Calculated properties

crystal & symmetry & functional & result \\
\hline
Pd3Cu7 & C2/m & r²SCAN & lattice constant a 13.29 Å; lattice constant b 3.742 Å; lattice constant c 5.198 Å; density 10.09 g/cm³; mean distance to the nearest neighbour 2.557 Å; β of the conventional cell 103.5 ° \\
ScPt6Zn & P4/mmm & HSE06 & theoretical band gap 0.00 eV \\